hexagonal MoP in P-6m2, No. 187, Ru solute, rich limits set by the pure elements or spontaneous vacancies, ignoring other compounds by PBEsol on r2SCAN geometries (remark: the same calculation in r2SCAN missed its lab check; this route is in doubt) -> equilibrium activation energy Q for diffusion via Mo vacancies in the Mo-rich limit, measured from its lowest-energy site 6.31 eV, Mo-rich equilibrium activation enthalpy of diffusion via V_P, with its most stable site as the zero of energy 5.00 eV, P-rich equilibrium activation enthalpy of diffusion via V_Mo, with its most stable site as the zero of energy 4.79 eV, equilibrium activation energy Q for diffusion via P vacancies in the P-rich limit, measured from its lowest-energy site 9.57 eV
Mo2N in I41/amd, dissolved Ru, rich limits set by the pure elements or spontaneous vacancies, ignoring other compounds by PBEsol on r2SCAN geometries (remark: the same calculation in r2SCAN missed its lab check; the host's order may not be its lowest; the perfect host can distort, which makes this less sure; may not be converged with the cell's size; this route is in doubt) -> equilibrium activation energy Q for diffusion via Mo vacancies in the Mo-rich limit, measured from its lowest-energy site 2.66 eV, N-rich equilibrium activation enthalpy of diffusion via V_Mo, with its most stable site as the zero of energy 2.36 eV
orthorhombic MoN in Pnma, No. 62, Ag solute, rich limits set by the pure elements or spontaneous vacancies, ignoring other compounds by RPBE on r2SCAN geometries (remark: the same calculation in r2SCAN missed its lab check; the perfect host can distort, which makes this less sure; this route is in doubt) -> equilibrium activation energy Q for diffusion via Mo vacancies in the Mo-rich limit, measured from its lowest-energy site 2.83 eV, N-rich equilibrium activation enthalpy of diffusion via V_Mo, with its most stable site as the zero of energy 2.39 eV